Formula	Space group	Case	Functional	Remark	Result
HfZrO4	Pc	V_O–Y_Hf center, an ordered alloy, in its lowest form at each charge	DFT-r2SCAN	not checked against measurements	(+1/0) donor level above the valence band 3.06 eV; pressure coefficient of the (+1/0) transition level relative to the valence band maximum -6 meV/GPa; pressure coefficient of the energy separation from the (+1/0) level up to the CBM 19 meV/GPa
intermediate, acid hydrolysis of Si-O in Si(OSiH3)(OH)2-OH by H3O⁺ (aq), SiO2 cluster model	-	3 further explicit waters, etchant at 1 mol/L, associative path; at this point: adduct	B3LYP-D4/C-PCM	-	Si–O(leaving group) distance 1.811 Å
x = 1.5 composition of a-SiOₓ modeled by Si44O66	-	reaction Si-O + HCl → Si-Cl + H-O of one molecule with one Si-O bond, at one 1.66 Å bond picked for a low transition state, with the attacked Si bonded to 3 O and 1 Si, and the leaving O to 2 Si at an angle of 121° to the bond	r2SCAN+rVV10	not checked against measurements; the glass is a bond-switching model	energy of the pre-reaction complex relative to the gas-phase molecule and the bare glass -0.10 eV
amorphous In-Ga-Zn-O (In:Ga:Zn = 1:4:1)	-	O atom (neighbours Ga at 1.87 Å (which has 4 O), Ga at 1.92 Å (4 O), In at 2.19 Å (5 O); 2.87 Å from the defect) at an O vacancy (charge +1; the missing O was bonded to 3 Ga; nearest metals Ga at 1.8 Å, Ga at 2.1 Å, Ga at 3.0 Å, Zn at 3.1 Å and Ga at 3.5 Å)	LAK on r2SCAN geometries	not checked against measurements; a learned potential made the glass; this form is never the stable one in HSE06	A_iso(¹⁷O) -64.3 MHz; smallest-magnitude ¹⁷O A-tensor principal component -57.2 MHz; intermediate-magnitude principal component of the oxygen-17 hyperfine interaction -57.4 MHz; ¹⁷O hyperfine tensor eigenvalue of greatest magnitude -78.3 MHz